DFT results

Calculations on PtTe₅(100) surface (P2/m) (5.1 Å thick film) with DFT (LDA) (remark: doubtful) yield an electron work function of 5.05 eV. With HSE06+D3(BJ), we obtain for N substituting for Se (site 1 of 7) in ZrSn3SSe7 (P1) (1 in 14) a theoretical largest eigenvalue gap in the neighborhood of the Fermi level of 0.661 eV and a theoretical highest occupied to lowest unoccupied eigenvalue gap of 0.000 eV. With HISS, we obtain for AuAlSeS (Cm) a bulk modulus K of 82 GPa. Calculations on a neutral V_{Mg} center in MgPbSnS₃ (P3m1) (24-atom supercell, referenced to the pure elements) with DFT-PBEsol yield an energy of formation of 2.54 eV. With HISS, we obtain for Zr₄NbGa₃ (I4/mcm) a mean density of states in a window of roughly ±0.4 eV centred on EF of 0.746 states/eV per atom. With DFT-PBEsol, we obtain for In₅GeSeS₃ (Cm) a theoretical Eg of 0.00 eV. With SevenNet-0 (machine-learned potential), we obtain for YCuOSe(100) surface (P4/nmm) (5.8 Å thick film) a surface formation energy of 0.84 J/m2. Calculations on SrPtZn (P-62m) with TASK yield a mean density of states in a window of roughly ±0.2 eV centred on EF of 0.243 states/eV per atom. Calculations on the (010) surface of CdHgZn2Te4 (Cm) (11.1 Å film) with DFT-HSE06 yield a theoretical Eg of 2.02 eV. Calculations on Zr₃RhPd₂Al₃(101̄0) surface (P6̄2m) (18.5 Å thick film) with DFT-r2SCAN yield an electron work function of 3.71 eV. With r²SCAN+SOC, we obtain for CeAgCd2 (Fm-3m) a net magnetic moment μ of 0.27 μB/atom. With DFT-r2SCAN, we obtain for La2Pd3InSn4 (P-4m2) a lattice constant a of 4.532 Å and a cell parameter along the c axis of 11.50 Å. Calculations on CdBe₂Se₃ (Cc) with DFT-HSE06 yield a theoretical Eg of 3.36 eV. Calculations on a neutral V_{Zr} center (15-fold site) in Zr₁₀MnSb₅ (C2) (32-atom supercell, referenced to the pure elements) with DFT-HSE06 (remark: doubtful: it includes the strain energy of another functional's geometry) yield an energy of formation of 2.44 eV. With BLYP+D3, we obtain for a neutral V_{S} center (6-fold site) in Bi₂S₃ (P1̄) (30-atom supercell, Bi-rich conditions) (remark: doubtful: it includes the strain energy of another functional's geometry) an energy of formation of 1.54 eV. Calculations on MgMn₂SnO₆ (R3) with DFT-HSE06 yield a lattice constant a of 5.152 Å and a cell parameter along the c axis of 14.07 Å.